ωB97M-V//ωB97X-D3(BJ) run on gas-phase dissociation GaH2(SMe) → GaH(SMe) + H (remark: not checked against measurements) finished: bond dissociation energy (BDE) at 0 K = 3.37 eV
optB88-vdW//rev-vdW-DF2 run on an adlayer of CH3O on Ni/Si-terminated NiSi(111), 1.16 nm² cell (remark: not checked against measurements) finished: E_f/adsorbate (mean) at 0.9 per nm², gas references CH4, H2O and H2 = -0.48 eV, E_f/adsorbate (mean) at 2.6 per nm², gas references CH4, H2O and H2 = -0.48 eV, E_f/adsorbate (mean) at 4.3 per nm², gas references CH4, H2O and H2 = -0.32 eV, E_f/adsorbate (mean) at 5.2 per nm², gas references CH4, H2O and H2 = -0.30 eV, E_f/adsorbate (mean) at 7.8 per nm², gas references CH4, H2O and H2 = -0.08 eV
r2SCAN + T-matrix and Boltzmann transport run on indium gallium zinc oxide [R3m], Na atom occupying a Ga lattice site, ordered model, charge -2, no free-carrier scattering, 1e20 defects/cm³, averaged over directions (remark: this method missed its lab check on dopants that give free carriers; the defect's scattering is probably a little low; the real, disordered material conducts heat much less well; probably a little high, from the phonon mesh) finished: decrease in the lattice contribution to the thermal conductivity at room temperature = 14 %, extra thermal resistivity at room temperature = 6.7 m K/kW
LAK ΔSCF on r2SCAN geometries run on In-Zn-O in the amorphous phase (In:Zn at. ratio 1:3), Zn atom (neighbours O at 1.95, 1.97 and 2.03 Å; H at 1.64 Å; nearest metal Zn at 2.82 Å; 1.64 Å from the defect) at an O vacancy holding one H (charge -1; as H on metal; the missing O was bonded to 2 In and 2 Zn; nearest metals Zn at 1.8 Å, In at 2.0 Å, In at 2.3 Å, Zn at 2.4 Å and Zn at 3.3 Å) (remark: not checked against measurements; a learned potential made the glass; it may ionize in a larger cell; metals trap two of the electrons, and in HSE06 such forms are almost never as stable as charge +1; without the cell's charged background, about 0.2 eV higher per unit of positive charge) finished: Zn 2p core-level binding energy shift relative to the Zn average in the defect-free film = 0.34 eV
DFT (r2SCAN) run on o-hafnium oxide [Pca21], migration of the W interstitial, path: the lowest for long-range travel along one line, charge +2 (remark: not checked against measurements) finished: migration barrier = 2.83 eV, migration volume ΔVm = ∂Em/∂P = -2.5 Å^3, biaxial strain sensitivity of the activation energy for migration, (001) plane, tension positive = 187 meV/%, strain derivative of the migration barrier for uniaxial stress along [100] (tensile strain positive) = 10 meV/%
hybrid DFT (HSE06) run on monoclinic gallium oxide, As atom occupying an O lattice site, charge +2, spin 1/2, on the O site with 3 Ga at a mean 1.91 Å, about C1 symmetry, nucleus: O with 3 Ga at 1.86 to 1.96 Å, 2.66 Å from the atom with the most spin (remark: this charge is never the stable one) finished: isotropic hyperfine interaction with the oxygen-17 nucleus = -41.0 MHz, ¹⁷O dipolar hyperfine coupling T (A∥ = a_iso + 2T) = -11.8 MHz, ¹⁷O CQ = 4.50 MHz, quadrupolar asymmetry parameter ηQ = 0.72, site spin magnetisation (Voronoi-cell integration) = 0.076 electrons, integrated s spin density inside the atomic PAW sphere = 0.005 electrons
DFT (r2SCAN) run on amorphous phase of In-Ga-Zn-O with 2:1:3 cation stoichiometry, O atom (bonded to 2 In and 2 Zn; 3.36 Å from the defect) at an O vacancy holding one H (charge -1; as H on metal; the missing O was bonded to 2 In and 2 Zn; nearest metals Zn at 1.9 Å, In at 1.9 Å, Zn at 2.3 Å, In at 2.6 Å and Zn at 3.7 Å) (remark: such values missed their lab check; a learned potential made the glass; it may ionize in a larger cell; metals trap two of the electrons, and in HSE06 such forms are almost never as stable as charge +1) finished: NQCC C_Q for ¹⁷O = 1.91 MHz, ηQ = 0.75
HSE06-D3(BJ)//r2SCAN+rVV10 run on amorphous SiO2 with 4.1×10¹⁴ OH/cm², reaction O-H* + WF6 → O-WF5* + HF at a full inhibitor layer of acetic acid (bound by AcOH + OH* → C2H3O2* + H2O; 3.4 per nm²), less one molecule per cell,, 1.45 nm² cell (remark: not checked against measurements; one patch of a glass that a learned potential made; the slab has a lower form) finished: energy of the transition state with respect to the separated reactants = 0.54 eV, Ea from the adsorbed state = 0.96 eV, ETS(inhibited) − ETS(uninhibited), each at its best site = 0.45 eV, reaction energy before product desorption, relative to the separated reactants = -0.61 eV, reaction energy including product desorption, relative to the separated reactants = -0.20 eV
r2SCAN-D4//ωB97X-D3(BJ) run on gaseous GaMe(OH2), name: aqua(methyl)gallium (remark: not checked against measurements; more diffuse functions might bind the anion more; the ion is at best metastable) finished: vertical photodetachment energy of the anion (loosely associated fragments) = 0.44 eV
transition-state theory on optB88-vdW//r2SCAN+rVV10 run on clean tungsten (110) surface, reaction Hf(MeCp)2Me(OMe) → Hf(MeCp)2(OMe)* + Me* (Hf(MeCp)2Me(OMe) = methoxo(methyl)bis(methylcyclopentadienyl)hafnium) at a full inhibitor layer of butanal (bound by butanal → C4H7O* + ½ H2; 4.0 per nm²), 1.48 nm² cell, gas at 10 Pa (remark: not checked against measurements; an unconfirmed saddle; the product can fall back, so it assumes a further step that takes 1 s; with estimated vibrations) finished: log10 of the net turnover frequency in s⁻¹ at 150 °C, neglecting competing reactions = -30.1, log10 of the net turnover frequency in s⁻¹ at 250 °C, neglecting competing reactions = -27.6, log10 of the net turnover frequency in s⁻¹ at 350 °C, neglecting competing reactions = -26.0
LAK on r2SCAN geometries run on amorphous In-Ga oxide (In:Ga = 1:5), O atom (bonded to 3 Ga; 3.17 Å from the defect) at interstitial H (charge +1; as a hydroxyl; nearest metals In at 2.4 Å, Ga at 2.5 Å, In at 2.6 Å, Ga at 3.0 Å and Ga at 3.4 Å) (remark: such values missed their lab check; a learned potential made the glass) finished: NQCC C_Q for ¹⁷O = 5.75 MHz
r2SCAN+rVV10 run on shorted capacitor of wurtzite Al0.67Sc0.33N (0001) on Pt(111) and under Al(111), 8 cation planes thick, ordered alloy with zigzag chains of the rarer cation, fcc Pt and fcc Al strained to fit the film, abrupt single-domain model (remark: not checked against measurements; an electrode reconstructed) finished: shift in the average of the top and bottom electron barriers on switching the polarization from down to up = -0.29 eV, excess energy of the P↑ state over the P↓ state = 2.12 J m-2, top-electrode voltage at which both polarization states are equally stable (to first order) = -0.98 V
PBE0-D3(BJ) run on the gas-phase reaction Mo(iBu)Cl5 → MoCl5 + iBu finished: R(Mo-C_LG) in the reactant, LG = leaving group = 2.215 angstrom, summed Wiberg-Mayer bond order to the departing ligand = 0.75, relaxed stretching force constant of the bond being broken = 128 N/m, Bader charge of the leaving ligand in the reactant = 0.11 e, electronic dissociation energy with fragments kept at their geometries in the reactant = 184 kJ mol⁻¹
one-shot HSE06 on r2SCAN+rVV10 orbitals and geometries run on unsupported 6-cation-layer slab model of the (11-20) surface of α-Al2O3 (corundum, R-3c), indexed on a 4.8 × 4.8 × 13.0 Å cell, with 2 × (O replaced by NH) on each face per 36 Å² cell (remark: not checked against measurements; sensitive to the arrangement of H; the k-mesh can miss a band edge) finished: electron affinity from the bulk CBM, averaged over both surfaces = -0.68 eV
r2SCAN+rVV10//rev-vdW-DF2 run on AlH(Me-amd) adsorbed on Al-terminated RuAl(100), Me-amd: N,N'-dimethylacetamidinate (remark: the same calculation in rev-vdW-DF2 missed its lab check; some starts fell apart, so it may be short-lived) finished: formation energy taking Al(s), CH4(g), NH3(g) and H2(g) as the reference states = 3.04 eV
rev-vdW-DF2 run on cyclo[C(C(CH3)2)CHCHC(CH3)CHCH]* + O* → cyclo[C(C(CH2)(CH3))CHCHC(CH3)CHCH]* + OH* on Ru(0001) finished: breaking C-H bond distance at the TS = 1.49 angstrom, d(H–O) at the transition state for the incipient bond = 1.25 angstrom, ν_imag of the transition state (magnitude, slab frozen) = 1414 cm-1, net Bader charge on the adsorbate in the activated complex = -1.21 e, ΔZPE‡ (forward) = -0.14 eV
DFT (r2SCAN) run on F at the coincidence interface of Cu(111) with Ru(0001), substituting for Cu 1.0 Å from the interface plane, one solute atom per 0.72 nm², matched at 13:12 surface cells, rotated by 16.1°, Ru strained by -2.7% and -2.7% (remark: not checked against measurements; an idealized interface, with no sites tried inside the Ru) finished: dopant or impurity segregation energy, bulk Cu substitutional site as zero (negative if trapped) = -0.31 eV
DFT-PBEsol run on diffusion of the W self-interstitial along the coincidence interface of tetragonal WSi2(110) with N-terminated TiN(111), matched at 4:9 surface cells, rotated by 0.2°, TiN strained by 1.2% and 0.4% (remark: the same calculation in r2SCAN missed its lab check; an idealized interface; a path might leave an antisite behind) finished: minimum migration barrier over directions, relative to the bulk value = 1.02 eV, migration barrier in the easiest direction minus the bulk's, plus the segregation energy = -8.07 eV
r2SCAN+rVV10 run on H-terminated Si(100)-(2×1) (one H per dimer atom), band of the symmetric C-H stretch of CH2 bonded to two C (mixed with the symmetric C-H stretch of CH2 bonded to C and Si; one mode per cell) at the reacting site after the step Si-H* + Si(nPr)(OMe)3 → Si-Si(nPr)(OMe)2* + MeOH, 1.2 nm² cell (remark: the product may have lower forms) finished: vibrational frequency in the harmonic approximation = 2983 cm-1, fundamental frequency in the Morse oscillator model = 2852 cm-1, harmonic freq. (deuterated, H → D) = 2172 cm-1
hybrid DFT (HSE06) run on β-silicon nitride [P63/m], N vacancy defect, charge +2, spin 1/2, on the N site with 3 Si at a mean 1.73 Å, about Cs symmetry, nucleus: N with 3 Si at 1.68 to 1.76 Å, 3.79 Å from the atom with the most spin, mean of 2 alike (remark: this charge is never the stable one) finished: atomic p spin population ρp (PAW sphere) = 0.012 electrons
PBEsol + Boltzmann transport with a constant mean free path run on BaNi2Si2 [Cmcm], r2SCAN structure, axes b < a < c (remark: the same calculation in r2SCAN missed its lab check; the mean Hall coefficient's sign depends on the scattering that is assumed) finished: weak-field ordinary Hall coefficient at 295 K with the magnetic field along the a axis = -0.759 ×10⁻¹⁰ m³/C, low-field Hall coefficient R0 for H ∥ b at T = 295 K = 4.36 ×10⁻¹⁰ m³/C, RH (ordinary, B → 0, B ∥ c, T = 295 K, negative if electron-like) = -6.04 ×10⁻¹⁰ m³/C, 295 K ordinary Hall coeff. (low field, avg. over directions, − for electrons, + for holes) = -0.814 ×10⁻¹⁰ m³/C
B3LYP-D4/C-PCM with no outer waters run on [Sn(H3SiO4)(OH)5]2- (solvent: water), octahedral, singlet, ligand bound by 1 O, protonated at O ×3; ligand, in any protonation state: silicate finished: harmonic frequency of the highest-energy normal mode = 3818 cm-1
rev-vdW-DF2 with spin-orbit coupling run on 3R-stacked bilayer WSe2 (AbA BcB), sites lettered from the bottom, anions in capitals, doped by two symmetric gates, carriers at 300 K, atoms held fixed (remark: not checked against measurements) finished: carrier fraction in layer 1 (counted from the bottom) at 3×10¹³ cm⁻² hole doping = 0.42, carrier fraction in layer 2 (counted from the bottom) at 3×10¹³ cm⁻² hole doping = 0.58, carrier fraction in layer 1 (counted from the bottom) at 1×10¹³ cm⁻² hole doping = 0.32, carrier fraction in layer 2 (counted from the bottom) at 1×10¹³ cm⁻² hole doping = 0.68, carrier fraction in layer 1 (counted from the bottom) at 0.3×10¹³ cm⁻² hole doping = 0.20, carrier fraction in layer 2 (counted from the bottom) at 0.3×10¹³ cm⁻² hole doping = 0.80
ωB97X-D3(BJ) run on gaseous SiCl2(NEt2)⁺, singlet, cation of: dichloro(diethylamido)silicon finished: zero-point energy correction = 3.969 eV
r2SCAN+rVV10 run on initially clean Cu(111) after adsorption of 1.5 I atoms per nm², 0.66 nm² cell finished: mean Bader charge before modification of surface Cu bonded to 1 I of the added atoms = -0.03 e, mean QTAIM (Bader) atomic charge of surface Cu in the modified surface, 1 added I attached = 0.06 e, initial mean bond distance to back-bonded Cu neighbors, intact bonds, for surface Cu that takes up 1 added I = 2.513 angstrom, average length of the unbroken Cu–Cu back bonds after surface modification, for surface Cu atoms with 1 added I attached = 2.533 angstrom
HSE06 on r2SCAN+rVV10 geometries run on paired Y_Hf and V_O at the 180° DW on (110) in o-Hf0.5Zr0.5O2 (Pca2_1), with the tetragonal pattern reversed and the polar layers in register, cations ordered in planes that alternate along c, charge +1, defect at (0, 0, 0) and (0.25, -0.25, -0.25) of the non-polar parent's cell, 3-fold O site, one defect per 74 Å² of wall, wall moving with oxygen crossing the cation plane (remark: not checked against measurements; the defect changes its form as the wall passes; a layer can be half reversed, so the wall's places are only nominal; the wall slides freely from some places; depends on the cell's width; uncorrected for its images' field, which can attract the wall) finished: largest overall uphill energy for the domain wall to get past the defect, easier of the two directions = 1.154 eV, overall activation energy for the domain wall to cross the defect, harder direction = 1.420 eV
ωB97M(2)//PBE0-D3(BJ) run on gas-phase reaction Nb(OtBu)5 + H2O → Nb(OH)(OtBu)4 + tBuOH (remark: not checked against measurements; the saddle lies below the separated products; the reactants first form a complex; the barrier from the reactants' complex may be much higher) finished: ΔH^‡ at 298 K for one step, referenced to isolated reactants = -19.9 kJ mol⁻¹
ωB97M-V/SMD//B3LYP-D4 run on cleavage of the Si–O bond by aqueous F⁻ in the Si(OH)3-OSi(OH)3 cluster model of SiO2, no further explicit waters, etchant at 1 mol/L, associative path (remark: this method missed its lab check; with so few waters the separated reactants lie too high, so the etchant seems too reactive) finished: gas-phase electronic contribution to the activation free energy at 25 °C = 14.1 kJ mol⁻¹, ΔΔG‡_solv (continuum model, 25 °C) = 22.2 kJ mol⁻¹, ZPE part of the Gibbs barrier (25 °C) = 2.9 kJ mol⁻¹, ΔH_therm contribution to ΔG‡(25 °C) = -1.4 kJ mol⁻¹, -TΔS term in the Gibbs free energy barrier at 25 °C = 2.0 kJ mol⁻¹
PBE0-D3(BJ) run on gaseous SnMe3(OMe) finished: closest Sn-C separation between the central atom and its ligands = 2.131 angstrom, upper end of the range of central Sn to ligand C distances = 2.142 angstrom, d(Sn-O), centre to ligand = 1.986 angstrom, intrinsic atomic orbital charge on the central Sn = 1.38 e, QTAIM charge on the central Sn = 1.81 e
r2SCAN+rVV10 run on amorphous ZrO2, one Ne atom, at one cell's bottleneck, in a ring of 4 Zr and 4 O atoms, centred 1.53 Å from the nearest atom of the undisturbed glass, closest contact Ne to O 2.11 Å (remark: a learned potential made the glass) finished: site-to-site jump distance across the barrier = 5.8 angstrom, maximum net displacement of a glass atom in the jump over the barrier = 0.3 angstrom, saddle-point energy of that single hop relative to its higher-energy endpoint (lower-precision settings) = 2.23 eV, saddle-point energy of that single hop relative to its lower-energy endpoint (lower-precision settings) = 2.42 eV
RPBE//rev-vdW-DF2 run on O2* → 2 O* on O-precovered Rh(111) (11.9 O/nm²), 1.01 nm² cell (remark: the reactant is unbound in this method, so this means little) finished: ETS − EIS, with the adsorbed reactant as initial state = 0.45 eV
PBEsol on r2SCAN geometries run on an extra Al atom in borophosphosilicate glass with three B and two P to 14 Si, Fermi level at mid-gap (remark: not checked against measurements; the glass is a bond-switching model) finished: equilibrium charge state = 1 e